Calculated properties

## WC in P-6m2, interstitial Br, most stable site, Br taken from Br2 gas
RPBE on rescaled r²SCAN geometries results
remark: not checked against measurements; the small cell strains the interstitial, raising its energy
E_sol (no ZPE): 10.89 eV
solution energy including r2SCAN zero-point energy: 10.94 eV